Simulation summary

LaNiGa [P21/c], (11-1) surface, no spin; r2SCAN meta-GGA; specific surface energy: 1.2 J/m²